4H-SiC, F–B defect pair (F_i–B_C), 4H polytype, charge -1, spin 1/2, on the quasi-cubic site of C, about Cs symmetry, nucleus: Si with 3 C at 1.87 to 1.90 Å and 1 B at 1.91 Å, 1.91 Å from the atom with the most spin / DD-PBE0 on HSE06 geometries (remark: this charge is never the stable one; the isotropic part lacks core polarization) / isotropic ²⁹Si hyperfine parameter A_iso -17.4 MHz / anisotropic part b of the silicon-29 hyperfine interaction (where A∥ = a + 2b) -7.72 MHz